Simulation summary

* reaction Hf(CH3)2Cp2* → Hf(cyclo[CCHCHCHCH])(CH3)2(Cp)* + H* on Hf/N-terminated HfN(100): r2SCAN+rVV10//rev-vdW-DF2 (remark: the same calculation in rev-vdW-DF2 missed its lab check; the saddle has no imaginary mode on a rigid slab) energy of the transition state relative to the gas-phase reactant -0.87 eV
* Aurivillius-phase SrBi2Ta2O9 (space group Cmc21, orthorhombic), Mo_Ta center: DD-RSH-CAM (remark: less sure for a partly filled d or f shell) transition level above valence band (+1/0) 2.64 eV, transition level below conduction band (+1/0) 1.79 eV, transition level above valence band (0/-1) 3.37 eV, transition level below conduction band (0/-1) 1.06 eV
* Mo(CO)6 adsorbed on hydroxylated bixbyite In2O3(111), with 3.4 bridging OH per nm², coverage 0.56 per nm², intact: r2SCAN+rVV10 (remark: not checked against measurements) adsorption energy (negative if bound) -0.94 eV
* HfZrO4 (space group Pc), W on Hf's site, polar orthorhombic phase, Hf and Zr in alternate (001) planes, charge +1, spin 1/2, about C1 symmetry, nucleus: O with 1 W at 2.06 Å, 2 Zr at 2.17 to 2.32 Å and 1 Hf at 2.28 Å, 2.06 Å from the atom with the most spin: r2SCAN on HSE06 geometries (remark: in a test radical the isotropic part was over 25% off the all-electron value) isotropic ¹⁷O hyperfine coupling a -3.52 MHz, axial ¹⁷O hyperfine coupling b (A∥ = a + 2b) -4.73 MHz
* GaN, P_N–V_Ga center, net spin 1 μB at charge -2 and 0 μB at charge -3: DD-r2SCAN (remark: the same atoms are lower as another defect) transition level above valence band (-2/-3) 3.09 eV, transition level below conduction band (-2/-3) 0.60 eV
* CH2CN* → CHCN* + H* on the Al-terminated NiAl(100) surface: rev-vdW-DF2 (remark: this method missed its lab check) activation barrier from the adsorbed reactant 1.63 eV
* amorphous In-Ga-Zn-O (In:Ga:Zn = 2:1:3), O atom (bonded to 1 Ga and 3 Zn; 3.08 Å from the defect) at interstitial H (charge +1; as a hydroxyl; nearest metals Zn at 2.3 Å, Zn at 2.5 Å, Zn at 2.5 Å, Zn at 2.6 Å and Ga at 2.8 Å): HSE06 on r2SCAN geometries (remark: such values missed their lab check; a learned potential made the glass) quadrupole coupling C_Q of ¹⁷O 2.74 MHz
* (101) surface of α-cristobalite SiO2 with a single-silanol density of 4.9 nm⁻², Si atom (in H3O2Si; bonded to 2 H and O, and to O of the surface) of the adsorbed product of the step O-SiH3* + H2O2 → O-SiH2(OOH)* + H2 (earlier: SiH3(NiPr2) binds at O-H and loses NiPr2 as HNiPr2), coverage 0.61 per nm²: r2SCAN ΔSCF on r2SCAN+rVV10 geometries (remark: not checked against measurements; the product may have lower forms) core-level Si 2p3/2 binding-energy shift (relative to Si bonded to 3 H and N in gaseous SiH3(NiPr2)) 1.39 eV, initial-state part of the Si 2p3/2 shift (relative to Si bonded to 3 H and N in gaseous SiH3(NiPr2)) 1.62 eV, final-state (screening) part of the Si 2p3/2 shift (relative to Si bonded to 3 H and N in gaseous SiH3(NiPr2)) -0.23 eV
* H-terminated InN(0001), reaction AlCl3(g) + H* → AlCl2* + HCl(g) (exchange with a surface group; the molecule's Cl atom bonds to the surface group's H atom, and the rest of the molecule stays on the surface) at a surface In atom, H on three top atoms in four, 1.30 nm² cell: transition-state theory on HSE06-D3(BJ)//r2SCAN+rVV10 (remark: not checked against measurements) log10 of the rate of crossing the barrier in s⁻¹ (from the gas at 1 Torr, per free site, 550 °C) 2.1, log10 of the rate of crossing the barrier in s⁻¹ (from the gas at 1 Torr, per free site, 700 °C) 2.1, log10 of the rate constant of crossing the barrier in s⁻¹ (from the adsorbed state, 400 °C) 0.5, log10 of the rate constant of crossing the barrier in s⁻¹ (from the adsorbed state, 550 °C) 2.7, log10 of the rate constant of crossing the barrier in s⁻¹ (from the adsorbed state, 700 °C) 4.3
* anatase TiO2 (space group I41/amd), N on O's site, net spin 2 μB at charge +3 and 1 μB at charge +2, in a metastable form at charge +2: DD-r2SCAN (remark: one charge is never the lowest (negative U); one vibration describes it poorly; the host also self-traps holes; such barriers missed their lab check, and real ones can be far lower) classical capture barrier from the configuration-coordinate curves (hole capture at charge +2) 0.21 eV, Marcus capture barrier (hole capture at charge +2) 0.12 eV
* BCl3 adsorbed on silicon (100)-(2×1) terminated with one Br per dimer atom, coverage 0.85 per nm², intact: r2SCAN+rVV10 shortest nonbonded distance from adsorbate B to surface Br 3.44 Å, largest change in B-Cl bond length on adsorption 0.005 Å
* P-4m2 phase of InAlP2 with carbon substituted for 3.12% of its indium atoms (3.4×10²⁰ dopants per cm³), ordered alloy, periodic array of neutral dopants, at the undoped r2SCAN lattice, site symmetry m, no spin-orbit coupling: r2SCAN (remark: not checked against measurements; another form is close in energy, and other methods may prefer it) theoretical mean energy of the lowest minority-spin impurity band in the gap (above the valence band edge) 1.42 eV, theoretical bottom of the lowest minority-spin impurity band in the gap (above the valence band edge) 1.31 eV, theoretical top of the lowest minority-spin impurity band in the gap (above the valence band edge) 1.46 eV, filling of the lowest minority-spin impurity band in the gap 0.0 %, share on C of the lowest minority-spin impurity band in the gap 32 %, share on C's neighbors of the lowest minority-spin impurity band in the gap 19 %